Simulation summary

| Formula | Space group | System | Theory | Closest Ag···Ag contact [Å] | Minimum Ag–W nearest-neighbor distance [Å] | Closest W···W contact [Å] |
|---|---|---|---|---|---|---|
| W | Im-3m, no. 229 | random distribution of Ag on the W sublattice, N_defects/N_sites = 12.0/100 | DFT-PBEsol | 2.67 | 2.72 | 2.54 |